Calculated properties

Crystal, Functional, Minimum adsorbate–surface Ta–N distance [Å], Shortest tantalum-tantalum bond from adsorbate to surface [Å], Minimum adsorbate–surface O–Ta distance [Å], "r_max(Ta–O), adsorbate-internal bonds [Å]", Length of the C–O bond in the adsorbed state [Å], Length of the Ta–N bond in the adsorbed state [Å]
Ta(CH3O)3(NH3) adsorbed on N-terminated ε-TaN(10-11), rev-vdW-DF2, 2.19, 2.72, 2.12, 2.13, 1.43, 2.26